DFT results

With r²SCAN molecular dynamics, we obtain for one impact of a neutral 15 eV Ar atom on fluorinated monoclinic HfO<sub>2</sub>(-111) surface with 18.3 F atoms per nm² (incident along the normal, aimed at a point 0.1 Å from the middle of the widest gap between the top atoms, on a line that passes 1.73 Å from F 1.0 Å above the top and 1.85 Å from F 0.3 Å above the top, slab at 0 K) (remark: not checked against measurements; one trajectory, not a mean) an off-normal exit angle of the reflected Ar projectile of 17 degrees and a scattering angle of reflected Ar relative to the incident direction of 163 degrees.

Calculations on one impact of a neutral 25 eV Ar atom on rearranged form of amorphous SiO2 with F (incident along the normal, on a line that passes 0.81 Å from F at the top and 1.47 Å from Si 1.3 Å below the top, slab at 0 K) with r²SCAN molecular dynamics (remark: not checked against measurements; one trajectory, not a mean; a learned potential made the glass) yield an off-normal exit angle of the reflected Ar projectile of 24 degrees and a scattering angle of reflected Ar relative to the incident direction of 156 degrees.